Computed values

amorphous 2:3:1 indium-gallium-zinc oxide, O atom (neighbours Ga at 1.86 Å (which has 4 O), In at 2.12 Å (6 O), In at 2.30 Å (6 O), Zn at 2.39 Å (5 O)), defect-free, quenched sample 4, 1 eV broadening, energy scale calibrated to ZnO's measured peak by r2SCAN with a full core hole (remark: not checked against measurements; a learned potential made the glass) -> maximum cross-section σ_max of the 1st of 4 O K-edge absorption peaks 0.93 Mb, σ_abs at O K-edge peak 2 of 4 0.87 Mb, O K-edge XANES peak cross-section (peak 3 of 4) 0.95 Mb, O K-edge absorption cross section at the 4th of 4 peaks 0.35 Mb
amorphous InGaZnO4 with a low mass density of 5.53 g cm⁻³, O atom (neighbours Ga at 1.91 Å (which has 5 O), Zn at 2.01 Å (4 O), Zn at 2.03 Å (4 O), Zn at 2.19 Å (5 O)), defect-free, quenched sample 5, 1 eV broadening, energy scale calibrated to ZnO's measured peak by LAK with a full core hole on r2SCAN geometries (remark: not checked against measurements; a learned potential made the glass) -> maximum cross-section σ_max of the 1st of 5 O K-edge absorption peaks 1.12 Mb, σ_abs at O K-edge peak 2 of 5 0.93 Mb, O K-edge XANES peak cross-section (peak 3 of 5) 0.51 Mb, O K-edge absorption cross section at the 4th of 5 peaks 0.39 Mb, O K-edge absorption cross section at the 5th of 5 peaks 0.39 Mb
amorphous ternary oxide containing gallium and zinc in a mole ratio of 5 to 1, O atom (neighbours Ga at 1.83 Å (which has 4 O), Ga at 1.84 Å (4 O), Zn at 2.02 Å (5 O)), defect-free, quenched sample 7, 1 eV broadening, energy scale calibrated to ZnO's measured peak by LAK with a full core hole on r2SCAN geometries (remark: not checked against measurements; a learned potential made the glass) -> maximum cross-section σ_max of the 1st of 3 O K-edge absorption peaks 1.36 Mb, σ_abs at O K-edge peak 2 of 3 0.48 Mb, O K-edge XANES peak cross-section (peak 3 of 3) 0.43 Mb
amorphous ternary oxide containing indium and gallium in a mole ratio of 1 to 5, O atom (neighbours Ga at 1.81 Å (which has 4 O), Ga at 2.03 Å (6 O), Ga at 2.05 Å (5 O), Ga at 2.19 Å (5 O); 2.34 Å from the defect) at an O vacancy (charge +2; the missing O was bonded to 3 Ga; nearest metals Ga at 2.1 Å, Ga at 2.5 Å, Ga at 2.8 Å, Ga at 3.1 Å and Ga at 3.2 Å), 1 eV broadening, energy scale calibrated to ZnO's measured peak by LAK with a full core hole on r2SCAN geometries (remark: not checked against measurements; a learned potential made the glass) -> maximum cross-section σ_max of the 1st of 2 O K-edge absorption peaks 1.05 Mb, σ_abs at O K-edge peak 2 of 2 0.88 Mb